crystal	space group	method	remark	result
orthorhombic PbSn₃Te₂Se₂	Cmmm	r²SCAN	doubtful: the cell and its end members may not have kept one structure	alloy formation enthalpy from the Cmmm parent compounds PbSn₃Te₄ and PbSn₃Se₄ 41.10 meV per atom
orthorhombic PbSn₃TeSe₃	Amm2	PBEsol	-	alloy formation enthalpy from the Cmmm parent compounds PbSn₃Te₄ and PbSn₃Se₄ 14.28 meV per atom; νH 0.257; longitudinal wave speed cL in a polycrystal 3.373 km s⁻¹; transverse wave speed cT in a polycrystalline solid 1.928 km s⁻¹; θD from elastic constants 209.6 K
orthorhombic PbSn₃Te₃Se	Amm2	PBEsol	doubtful: the cell and its end members may not have kept one structure	alloy formation enthalpy from the Cmmm parent compounds PbSn₃Te₄ and PbSn₃Se₄ 7.768 meV per atom